Computed values

the gas-phase oxidative addition NbHCp2 + HCl → NbH2Cp2Cl was studied in ωB97M-V on a saddle from the learned potential OrbMol-v2 (remark: not checked against measurements; DFT didn't confirm this saddle), where its transition-state electronic energy relative to the separated reactants, triplet path equals 175.3 kJ mol⁻¹.